## ZrSrGe2O7 (P2_1/c, no. 14)
r2SCAN results
modulus of rigidity (G): 46 GPa
Young's modulus E: 117 GPa

## KAsO3 (P-1)
r2SCAN results
modulus of rigidity (G): 10 GPa
Young's modulus E: 27 GPa

## CrNiO4 (Cmcm, no. 63)
r2SCAN results
modulus of rigidity (G): 57 GPa
Young's modulus E: 140 GPa

## NbHfC (Pnma, no. 62)
r2SCAN results
modulus of rigidity (G): 119 GPa
Young's modulus E: 296 GPa